Calculated properties

Crystal  Symmetry  Case  Theory  Remark  Isotropic ²⁷Al HFCC [MHz]  Axial part b of the aluminum-27 hyperfine interaction (A∥ = A_iso + 2b) [MHz]
θ-alumina  C2/m, monoclinic  V_{Al}–H_{i}, charge 0, spin 1, on the Al site with 4 O at a mean 1.77 Å, about C1 symmetry, nucleus: Al with 4 O at 1.75 to 1.80 Å, 3.4 Å from the atom with the most spin  HSE06  the isotropic part lacks core polarization  -7.96  -0.33
AlN (aluminum nitride)  -  B_{Al}–N_{i}, charge +2, spin 1/2, about Cs symmetry, nucleus: Al with 4 N at 1.85 to 1.90 Å, 2.6 Å from the atom with the most spin  HSE06  the isotropic part lacks core polarization  -3.29  0.61